1. ordered InSb0.25P0.75 (space group P-4m2, #115): r2SCAN+rVV10 crystal density 5.07 g/cc, energy above the convex hull of competing phases 35 meV atom⁻¹, cohesion energy 3.28 eV atom⁻¹
2. PrTiN2 (space group Pmmn, #59): DFT (r2SCAN) crystal density 6.57 g/cc, energy above the convex hull of competing phases 46 meV atom⁻¹, N(EF) 0.37 per eV per atom
3. Mg2PdCu3 (space group P63/mmc, #194): DFT (r2SCAN) crystal density 6.51 g/cc, energy above the convex hull of competing phases 59 meV atom⁻¹, cohesion energy 3.44 eV atom⁻¹, N(EF) 0.35 per eV per atom
4. Cr2MoCN2 (space group P63/mmc): DFT (r2SCAN) crystal density 7.01 g/cc, energy above the convex hull of competing phases 185 meV atom⁻¹, cohesion energy 5.41 eV atom⁻¹
5. Tl2InTaSe4 (space group I-42m): r2SCAN+rVV10 crystal density 7.04 g/cc, energy above the convex hull of competing phases 96 meV atom⁻¹, cohesion energy 3.94 eV atom⁻¹
6. spinel MgRh2O4: DFT (r2SCAN) crystal density 6.26 g/cc, energy above the convex hull of competing phases -7 meV atom⁻¹, cohesion energy 4.91 eV atom⁻¹
7. InNbS2 (space group P-6m2): DFT (r2SCAN) crystal density 5.41 g/cc, energy above the convex hull of competing phases -25 meV atom⁻¹, cohesion energy 4.73 eV atom⁻¹, N(EF) 0.38 per eV per atom
8. MgGe2F6 (space group Pmn21): r2SCAN+rVV10 crystal density 3.71 g/cc, energy above the convex hull of competing phases 67 meV atom⁻¹, cohesion energy 4.45 eV atom⁻¹
9. Co2AlSi (space group Fm-3m, #225): DFT (r2SCAN) crystal density 6.65 g/cc, energy above the convex hull of competing phases -3 meV atom⁻¹, cohesion energy 4.95 eV atom⁻¹, N(EF) 0.25 per eV per atom
10. Mo2NH2 (space group Fdd2, #43): DFT (r2SCAN) crystal density 8.39 g/cc, energy above the convex hull of competing phases 305 meV atom⁻¹, cohesion energy 4.12 eV atom⁻¹, N(EF) 0.38 per eV per atom
11. BeGeP2 (space group I-42d, #122): DFT (r2SCAN) crystal density 3.40 g/cc, energy above the convex hull of competing phases -40 meV atom⁻¹, cohesion energy 3.95 eV atom⁻¹
12. SbAsO3 (space group P21/c, #14): r2SCAN+rVV10 crystal density 4.83 g/cc, energy above the convex hull of competing phases 42 meV atom⁻¹, cohesion energy 4.23 eV atom⁻¹
13. Tc9Ni (space group P21/m, #11): DFT (r2SCAN) crystal density 11.31 g/cc, energy above the convex hull of competing phases 9 meV atom⁻¹, N(EF) 0.82 per eV per atom
14. Co3RuB5 (space group I41/amd, #141): DFT (r2SCAN) crystal density 7.71 g/cc, energy above the convex hull of competing phases 158 meV atom⁻¹, cohesion energy 5.85 eV atom⁻¹, N(EF) 0.41 per eV per atom
15. vysotskite (PdS): r2SCAN+rVV10 crystal density 6.69 g/cc, energy above the convex hull of competing phases -128 meV atom⁻¹, cohesion energy 4.23 eV atom⁻¹ [experimental value: density 6.7 g/cm³ (tetragonal, 298 K), cohesive energy 3.8 eV per atom]
16. ScS (space group P63/mmc): DFT (r2SCAN) crystal density 3.61 g/cc, energy above the convex hull of competing phases 11 meV atom⁻¹, cohesion energy 5.60 eV atom⁻¹, N(EF) 0.44 per eV per atom [experimental value: ScS (Fm-3m): density 3.59 g/cm³ (pycnometry)]
17. V2Mo2O11 (space group P-1, #2): r2SCAN+U crystal density 3.87 g/cc, energy above the convex hull of competing phases 23 meV atom⁻¹
18. Ga (space group R-3m), no spin: hybrid DFT (HSE06) crystal density 5.24 g/cc [experimental value: Ga (orthorhombic, Cmce): density 5.93 g/cm³ (298 K)]
19. In4C6Te5 (space group P3, #143): r2SCAN+rVV10 crystal density 5.28 g/cc, energy above the convex hull of competing phases 20 meV atom⁻¹, cohesion energy 4.86 eV atom⁻¹
20. Hf3Ti2SnB8 (space group P-6m2): DFT (r2SCAN) crystal density 9.07 g/cc, cohesion energy 6.78 eV atom⁻¹, N(EF) 0.152 per eV per atom
21. Na2Cr3Hf4Si3O24 (space group C2): DFT (r2SCAN) crystal density 4.13 g/cc, cohesion energy 6.11 eV atom⁻¹
22. ZnGaSnAs3 (space group P2221, #17): r2SCAN+rVV10 crystal density 5.49 g/cc, energy above the convex hull of competing phases 5 meV atom⁻¹, cohesion energy 3.19 eV atom⁻¹
23. MgTi(BO3)2 (space group R-3, #148): DFT (r2SCAN) crystal density 3.46 g/cc, energy above the convex hull of competing phases 15 meV atom⁻¹, cohesion energy 6.50 eV atom⁻¹
24. Ba2Y3Te4F2 (space group P-3m1, #164): r2SCAN+rVV10 crystal density 5.79 g/cc, energy above the convex hull of competing phases 97 meV atom⁻¹, cohesion energy 5.01 eV atom⁻¹, N(EF) 0.45 per eV per atom
25. Pb5Te2 (space group R-3m, #166): DFT (r2SCAN) crystal density 8.53 g/cc, energy above the convex hull of competing phases 169 meV atom⁻¹, N(EF) 0.28 per eV per atom
26. Li2AlNbO4 (space group P63/mmc, #194): DFT (r2SCAN) crystal density 4.67 g/cc, energy above the convex hull of competing phases 10 meV atom⁻¹, cohesion energy 5.85 eV atom⁻¹
27. YIn4O6 (space group I4/mmm): DFT (r2SCAN) crystal density 5.77 g/cc, energy above the convex hull of competing phases 193 meV atom⁻¹, cohesion energy 4.75 eV atom⁻¹, N(EF) 0.31 per eV per atom
28. K2GdScS4 (space group P2/m, #10): DFT (r2SCAN) crystal density 3.43 g/cc, energy above the convex hull of competing phases 17 meV atom⁻¹, cohesion energy 4.76 eV atom⁻¹
29. Y2GaP (space group Cmcm, #63): DFT (r2SCAN) crystal density 4.90 g/cc, energy above the convex hull of competing phases 12 meV atom⁻¹, cohesion energy 4.92 eV atom⁻¹, N(EF) 0.41 per eV per atom
30. LiNd2HO3 (space group Immm, #71): DFT (r2SCAN) crystal density 7.02 g/cc, energy above the convex hull of competing phases -15 meV atom⁻¹
31. CoFe3S4 (space group P-42m, #111): DFT (r2SCAN) crystal density 3.85 g/cc, energy above the convex hull of competing phases 37 meV atom⁻¹, cohesion energy 4.32 eV atom⁻¹
32. beta-AlF3: DFT (r2SCAN) crystal density 2.86 g/cc, energy above the convex hull of competing phases 8 meV atom⁻¹, cohesion energy 5.42 eV atom⁻¹ [experimental value: AlF3 (R-3c): density 3.07 g/cm³ (288 to 298 K), cohesive energy 2067.5 kJ/mol (298 K, standard enthalpy of atomisation)]